compound	space group	case	method	remark	lattice contribution to the thermal conductivity at 200 K [W m⁻¹ K⁻¹]	lattice contribution to the thermal conductivity at 400 K [W m⁻¹ K⁻¹]	lattice contribution to the thermal conductivity at 600 K [W m⁻¹ K⁻¹]
3C-SiC	F-43m	Fe on Si's site, charge -1, 5 unpaired electrons, no free-carrier scattering, 1e20 defects/cm³	HSE06 (partly with r2SCAN force constants) + T-matrix and Boltzmann transport	the same calculation in r2SCAN missed its lab check on dopants that give free carriers; the defect's scattering is probably a little low; leaves out scattering by the defect's spin or reorientation; may not be converged in the phonon mesh	413	208	145